{"compound": "a-InGaZnO4 (cooling rate 3 K/ps)", "system": "O atom (bonded to 2 Ga and 2 Zn; 3.37 Å from the defect) at interstitial H (charge -1; as a hydroxyl; nearest metals Ga at 2.2 Å, In at 2.5 Å, Zn at 2.6 Å, Ga at 2.7 Å and Ga at 2.8 Å)", "method": "DFT (r2SCAN)", "remark": "not checked against measurements; a learned potential made the glass; it may ionize in a larger cell; metals trap two of the electrons, and in HSE06 such forms are almost never as stable as charge +1; includes a lasting rearrangement of the glass; without the cell's charged background, about 0.2 eV higher per unit of positive charge; with the core hole its sign may differ", "initial-state O 1s binding-energy shift (relative to its element's mean in the defect-free film) [eV]": 0.72, "initial-state O 1s binding-energy shift (relative to the same atom without the defect) [eV]": 0.00}
{"compound": "amorphous In-Ga-Zn oxide (In:Ga:Zn = 2:1:1)", "system": "O atom (bonded to 2 In, 1 Ga and 1 Zn; 3.28 Å from the defect) at an O vacancy (charge +2; the missing O was bonded to 2 In, 1 Ga and 1 Zn; nearest metals Zn at 2.2 Å, Ga at 2.4 Å, In at 2.4 Å, In at 2.6 Å and Zn at 3.5 Å)", "method": "DFT (r2SCAN)", "remark": "not checked against measurements; a learned potential made the glass; without the cell's charged background, about 0.2 eV higher per unit of positive charge; with the core hole its sign may differ", "initial-state O 1s binding-energy shift (relative to its element's mean in the defect-free film) [eV]": 0.43, "initial-state O 1s binding-energy shift (relative to the same atom without the defect) [eV]": 0.20}
{"compound": "non-crystalline Ga2O3", "system": "O atom (bonded to 3 Ga; 2.65 Å from the defect) (the highest in shift of 3 such) at an O vacancy holding two H (charge +2; as one H on metal and a hydroxyl; the missing O was bonded to 3 Ga; nearest metals Ga at 1.8 Å, Ga at 1.9 Å, Ga at 2.4 Å, Ga at 3.1 Å and Ga at 3.5 Å)", "method": "DFT (r2SCAN)", "remark": "not checked against measurements; a learned potential made the glass; without the cell's charged background, about 0.2 eV higher per unit of positive charge; with the core hole its sign may differ", "initial-state O 1s binding-energy shift (relative to its element's mean in the defect-free film) [eV]": 0.80, "initial-state O 1s binding-energy shift (relative to the same atom without the defect) [eV]": 0.45}
{"compound": "amorphous 1:3:2 indium-gallium-zinc oxide", "system": "O atom (bonded to 3 Ga; to 2 Ga and 1 Zn without the defect; 1.64 Å from the defect) at an O vacancy (charge +2; the missing O was bonded to 3 Ga; nearest metals Ga at 1.7 Å, Ga at 1.9 Å, Zn at 3.1 Å, Zn at 3.3 Å and Ga at 3.4 Å)", "method": "DFT (r2SCAN)", "remark": "not checked against measurements; a learned potential made the glass; includes a lasting rearrangement of the glass; without the cell's charged background, about 0.2 eV higher per unit of positive charge; with the core hole its sign may differ", "initial-state O 1s binding-energy shift (relative to its element's mean in the defect-free film) [eV]": 0.43, "initial-state O 1s binding-energy shift (relative to the same atom without the defect) [eV]": 0.58}
{"compound": "amorphous 3:2:1 indium-gallium-zinc oxide", "system": "O atom (bonded to 3 In; 3.89 Å from the defect) at interstitial H (charge +1; as a hydroxyl; nearest metals In at 2.4 Å, In at 2.6 Å, Ga at 2.6 Å, Ga at 2.6 Å and Zn at 2.7 Å)", "method": "DFT (r2SCAN)", "remark": "not checked against measurements; a learned potential made the glass; without the cell's charged background, about 0.2 eV higher per unit of positive charge; with the core hole its sign may differ", "initial-state O 1s binding-energy shift (relative to its element's mean in the defect-free film) [eV]": -0.52, "initial-state O 1s binding-energy shift (relative to the same atom without the defect) [eV]": 0.14}
{"compound": "a-GaZnO (Ga:Zn = 2:1)", "system": "O atom (bonded to 2 Ga and 1 Zn; 3.50 Å from the defect) at an O vacancy holding one H (charge +1; as H on metal; the missing O was bonded to 2 Ga and 1 Zn; nearest metals Ga at 1.8 Å, Zn at 2.0 Å, Ga at 2.5 Å, Zn at 3.1 Å and Ga at 3.3 Å)", "method": "DFT (r2SCAN)", "remark": "not checked against measurements; a learned potential made the glass; without the cell's charged background, about 0.2 eV higher per unit of positive charge; with the core hole its sign may differ", "initial-state O 1s binding-energy shift (relative to its element's mean in the defect-free film) [eV]": 0.27, "initial-state O 1s binding-energy shift (relative to the same atom without the defect) [eV]": 0.03}
{"compound": "amorphous In-Ga-Zn oxide (In:Ga:Zn = 2:1:2)", "system": "O atom (bonded to 1 In, 1 Ga and 1 Zn; 1.57 Å from the defect) at interstitial H (charge -1; as a hydroxyl; nearest metals Zn at 2.3 Å, Ga at 2.5 Å, Ga at 2.5 Å, Zn at 2.6 Å and Zn at 2.8 Å)", "method": "DFT (r2SCAN)", "remark": "not checked against measurements; a learned potential made the glass; metals trap two of the electrons, and in HSE06 such forms are almost never as stable as charge +1; without the cell's charged background, about 0.2 eV higher per unit of positive charge; with the core hole its sign may differ", "initial-state O 1s binding-energy shift (relative to its element's mean in the defect-free film) [eV]": 0.10, "initial-state O 1s binding-energy shift (relative to the same atom without the defect) [eV]": 0.16}
{"compound": "amorphous 1:1:2 indium-gallium-zinc oxide", "system": "O atom (bonded to 1 In and 2 Ga; 2.61 Å from the defect) at an O vacancy (charge 0; the missing O was bonded to 2 Ga and 1 Zn; nearest metals Ga at 1.4 Å, Ga at 1.4 Å, Zn at 2.1 Å, In at 3.1 Å and Zn at 3.2 Å)", "method": "DFT (r2SCAN)", "remark": "not checked against measurements; a learned potential made the glass; with the core hole its sign may differ", "initial-state O 1s binding-energy shift (relative to its element's mean in the defect-free film) [eV]": 0.40, "initial-state O 1s binding-energy shift (relative to the same atom without the defect) [eV]": 0.48}
{"compound": "amorphous 1:3:6 indium-gallium-zinc oxide", "system": "O atom (neighbours Ga at 1.82 Å (which has 4 O), Zn at 1.97 Å (5 O), In at 2.03 Å (6 O)), quenched, defect-free, sample ID 4", "method": "DFT (r2SCAN)", "remark": "not checked against measurements; a learned potential made the glass", "initial-state O 1s binding-energy shift (relative to its element's mean in the defect-free film) [eV]": -0.30}